Simulation summary

Q: What does one-shot HSE06 on r2SCAN+rVV10 orbitals and geometries give for a freestanding (0001)-oriented α-Al2O3 (corundum structure, R-3c) film 4 cation layers thick (indexed on a 4.8 × 4.8 × 13.0 Å cell, bare) (remark: this method missed its lab check; the k-mesh can miss a band edge)?
A: The IE from the bulk valence band edge (two-face mean) is 7.46 eV.